UO3 (Pm-3m)
functional: DFT-r2SCAN
mean Bader charge (U): 3.09 e
mean Bader charge (O): -1.03 e